First-principles data

formula; symmetry; theory; result
Cu₄ScY; Immm; DFT (r2SCAN); "electrons per atom (filled shells, Y 4d) 2.3; band centre from the Fermi level (filled shells, Y 4d) -2.47 eV; electrons per atom (filled shells, Sc 3d) 1.8; band centre from the Fermi level (filled shells, Sc 3d) -2.01 eV; electrons per atom (filled shells, Cu 3d) 9.7; band centre from the Fermi level (filled shells, Cu 3d) -3.26 eV"
NiCrTe3; R-3; DFT (r2SCAN); "electrons per atom (filled shells, Te 5p) 4.4; band centre from the Fermi level (filled shells, Te 5p) -3.21 eV"
Ag₃AlCa₂Sn₄; P4̄m2; DFT (r2SCAN); "electrons per atom (filled shells, Sn 5p) 3.3; band centre from the Fermi level (filled shells, Sn 5p) -2.93 eV"
K₂O₆TeTh; Fm3̄m; DFT (r2SCAN); "electrons per atom (filled shells, Te 5s) 0.7; band centre from the valence band top (filled shells, Te 5s) -8.87 eV; electrons per atom (filled shells, Te 5p) 1.2; band centre from the valence band top (filled shells, Te 5p) -4.83 eV; electrons per atom (filled shells, O 2p) 4.9; band centre from the valence band top (filled shells, O 2p) -1.83 eV"